Computed values

## tetragonal TiGeAs (space group No. 129)
r²SCAN results
mass per unit volume: 6.52 g/cc
formation energy with respect to competing phases: 129 meV per atom
cohesion energy: 4.39 eV/atom
total DOS at the Fermi energy: 0.35 per eV per atom